Compound & Symmetry & Case & Theory & Remark & Result & experimental value \\
\hline
tetragonal Fe2NpSi2 & I4/mmm & ε_biax = +3% in the (001) plane & DFT-PBEsol & - & lattice constant a 4.024 Å; lattice constant c 9.072 Å; density 9.155 g/cm³; mean distance to the nearest neighbour 2.428 Å; shortest distance from Si to its first shell of neighbours 2.277 Å; longest distance from Si to its first shell of neighbours 2.405 Å & unstrained Fe2NpSi2 (ThCr2Si2 type, I4/mmm): a = 3.87 Å \\
orthorhombic HgCuAgGeSe4 & Ama2 & - & PET-OMat-S (machine-learned potential) & - & bulk modulus 47 GPa & - \\
trigonal Zn2TlRbAs2 & P-3m1 & - & DFT-PBEsol & - & bulk modulus 38 GPa & - \\
cubic IrNbSi & F-43m & cell parameters taken from NbIrGe & DFT-HSE06 & - & bulk modulus 195 GPa & - \\
Eu2Pd2Ag & C2/c & - & DFT-r2SCAN & - & net moment 2.8 μB per atom & - \\
cubic HgCa3O & Pm-3m & cell parameters taken from Ca3ZnO & PET-OMat-S (machine-learned potential) & - & shear modulus (Hill average) 27.25 GPa; Young's modulus (Hill average) 69.83 GPa; elastic constant C11 74.33 GPa; elastic constant C12 42.62 GPa; elastic constant C44 39.16 GPa; Poisson's ratio (Hill average) 0.281 & - \\
monoclinic ZnAg2GeSe2Te2 & C2 & cell parameters taken from Ag2ZnSiSe2Te2 & PBEsol+D3(BJ) & doubtful: the gap is so narrow that the bands may be crossed or inverted & theoretical band gap 0.0 eV & - \\
tetragonal PtSr2H4 & I4/mmm & - & PBEsol0 & - & theoretical band gap 2.1 eV & - \\
CoPtAl6 & R3m & - & SevenNet-0 (machine-learned potential) & - & elastic constant C44 26.34 GPa; Poisson's ratio (Hill average) 0.372; longitudinal speed of sound in a polycrystal 5.051 km/s; transverse speed of sound in a polycrystal 2.277 km/s; elastic Debye temperature 307.1 K & - \\
monoclinic Pt2SnZrSe8 & Pm & - & OFR2 & doubtful: it includes the strain energy of another functional's geometry & energy relative to the P2/m order -27.53 meV/atom & - \\
monoclinic RuGe & C2/m & - & DFT-PBEsol & - & density of states within about 0.2 eV of the Fermi level 0.710 states/eV per atom & - \\
monoclinic Ga3InN3Sb & Cm & - & DFT-PBEsol & - & density of states within about 0.2 eV of the Fermi level 0.469 states/eV per atom & - \\
monoclinic TaMo2WO8 & P2/m & - & DFT (LDA) & - & density of states within about 0.4 eV of the Fermi level 0.428 states/eV per atom & - \\
tetragonal SnGaYSi & P4/mmm & ε_biax = +2% in the (110) plane & DFT-HSE06 & - & density of states within about 0.2 eV of the Fermi level 0.318 states/eV per atom; energy relative to the unstrained cell 8.493 meV/atom; mean in-plane stress, positive in tension 3.092 GPa & - \\
RbNiO6I & P312 & - & DFT-PBEsol & doubtful: two programs disagree under PBEsol & reflectance at 589 nm 22.93 %; extinction coefficient at 589 nm 0.829; refractive index at 193 nm 1.329 & - \\
monoclinic ordered Nb0.5Ta1.5C & C2/m & ε_biax = +1.5% in the (001) plane & MACE-MPA-0 (machine-learned potential) & - & energy relative to the unstrained cell 9.492 meV/atom; mean in-plane stress, positive in tension 7.052 GPa & - \\
cubic Ni2GeO4 (nickel orthogermanate) & Fd-3m & - & vdW-DF2 & - & net moment 0.6 μB per atom & - \\
CoRh4 & I4/m & - & DFT-PBEsol & - & bulk modulus 271 GPa & - \\
monoclinic PtCoLa2O6 & P21/c & FM & DFT-HSE06 & doubtful: the k-points may have missed a band edge, or a crossing of bands & theoretical band gap 3.0 eV & - \\
tetragonal Co3IrZr2Si4 & P-4m2 & - & DFT-r2SCAN & - & energy of formation -0.8 eV per atom & - \\
cubic ordered Mg0.5Zn0.5Sc2Se4 & F-43m & +1% equibiaxial strain in (001), other strain components zero & DFT-r2SCAN & - & mean distance to the nearest neighbour 2.586 Å; shortest distance from Se to its first shell of neighbours 2.512 Å; longest distance from Se to its first shell of neighbours 2.743 Å & - \\
orthorhombic Sc2GaN3 & Cmcm & ε_biax = -1.5% in the (100) plane & DFT-PBEsol & - & theoretical band gap 1.0 eV & - \\
ordered NbS1.5Te0.5 & - & 2D sheet, uniaxial strain of +0.8% parallel to the shortest primitive vector & DFT (LDA) & - & density of states within about 0.2 eV of the Fermi level 0.836 states/eV per atom; energy relative to the unstrained cell 0.375 meV/atom; uniaxial stress, positive in tension 0.408 N/m & - \\
orthorhombic ordered In0.6Al0.4P0.6Sb0.4 & Imm2 & +1% [100] uniaxial strain, lateral dimensions fixed & GW (G0W0@HSE06) & - & theoretical band gap 1.2 eV & - \\